DFT results

1. corundum-type V2O3 (R-3c), P substituting for O, 1 in 24: r2SCAN (remark: doubtful: the cells may be in different spin or electronic states, so their differences needn't come from the stated change) N(E) within ~0.4 eV of E_F 0.530 states/eV per atom, spin polarization P close to the Fermi level 56.85 %, M_tot per cell 21.04 Bohr magnetons
2. ZrMo2SiC4 (P3m1): MS-B86bl N(E) within ~0.4 eV of E_F 0.361 states/eV per atom
3. V7W6 (R-3m, No. 166): r2SCAN N(E) within ~0.4 eV of E_F 0.785 states/eV per atom
4. Ca2IrAgC (P4/mmm, No. 123), Va_Ir^×, simulation box of 30 atoms: HSE06 N(E) within ~0.4 eV of E_F 0.278 states/eV per atom